Simulation summary

## Ga4NP2Sb (space group Pmm2, no. 25), selenium replacing antimony, on 1 of 4 sublattice sites
HSE06 hybrid DFT results
density of states within about 0.4 eV of the Fermi energy: 0.106 states/eV per atom

## iridium trifluoride (10-10) (space group R-3c, no. 167), film 5.7 angstroms in thickness
r2SCAN meta-GGA results
calculated lowest direct bandgap: 0.627 eV

## Sc2Zr2O7 (scandium zirconium oxide) (space group C2/m, no. 12), (110) face, film 15.8 angstroms in thickness
MACE-MPA-0 (machine-learned potential) results
remark: doubtful: the cells may differ in a second way, such as a distortion that only some of them made, so their differences needn't come from the stated change
surface energy per unit area: 0.6 J m-2

## TaNbMoP3 (space group Amm2), (010) surface, 4.9 Å film
r2SCAN meta-GGA results
remark: doubtful: the cells may differ in a second way, such as a distortion that only some of them made, so their differences needn't come from the stated change
density of states within about 0.2 eV of the Fermi energy: 0.667 states/eV per atom

## Mo2S5TeW (space group Cm, no. 8), two-dimensional crystal, number of layers: 3
MGGAC results
remark: doubtful
vacuum work function: 4.0 eV

## PdBiSe (palladium bismuth selenide) (space group P3m1, no. 156), neutral selenium-on-palladium antisite defect, relative to the pure elements, supercell of 27 atoms
DFT (PBEsol) results
defect formation enthalpy ΔH_f: 0.6 eV

## P5Sb (001) (space group P2_1/m, no. 11), film 16.3 angstroms in thickness
DFT (PBEsol) results
surface energy per unit area: 0.5 J m-2

## HgO (space group P3221), Mn substituting for Hg, 1 in 12
r2SCAN meta-GGA results
remark: doubtful: the moment doesn't fit the electron count, so bands are partly filled on this k-mesh
net μ_spin per cell: 4.661 Bohr magnetons
largest on-site spin moment: 3.848 Bohr magnetons